* 3C-SiC [F-43m, no. 216], O dopant on a C site (O_C), q = +1, S = 1/2, no scattering by free electrons or holes: r2SCAN + T-matrix and Boltzmann transport (remark: this method missed its lab check on dopants that give free carriers; the defect's scattering is probably a little low; leaves out scattering by the defect's spin or reorientation) lattice thermal conductivity at 300 K for a defect concentration of 1 × 10¹⁷ cm⁻³ 502 W/mK, lattice thermal conductivity (LTC) with 1 × 10^18 defects/cm^3 at T = 300 K 485 W/mK, kL (300 K, defect conc. 1e19 cm⁻³) 421 W/mK, κL at 300 K with 1 × 10²⁰ defects/cm³ 270 W/mK, κ_lat(300 K) at a defect concentration of 1×10²¹ cm⁻³ 109 W/mK